{"formula": "tetragonal BiK2NaO4", "sg": "I-4", "xc": "DFT (r2SCAN)", "energy separation between the two highest valence bands [eV]": 0.03}
{"formula": "monoclinic Ba3CrO9Zr2", "sg": "C2/m", "xc": "r²SCAN+U", "O 2p orbital occupancy per atom": 5.1, "DOS-weighted average of E − E_VBM over occupied O 2p states [eV]": -2.16}
{"formula": "rhombohedral Ge3PSe3Y8", "sg": "R-3m", "xc": "r²SCAN+rVV10", "average Bader volume per Y atom [Å^3]": 18.5, "average Bader volume per Ge atom [Å^3]": 35.1, "average Bader volume per P atom [Å^3]": 31.2, "average Bader volume per Se atom [Å^3]": 33.0}
{"formula": "tetragonal In2MgNiRh4", "sg": "P4/mmm", "xc": "DFT (r2SCAN)", "colour parameter L*": 81, "CIE a*": 0.00, "CIELAB b* (+ yellow, − blue)": 2, "chroma in the CIE L*a*b* colour space": 2}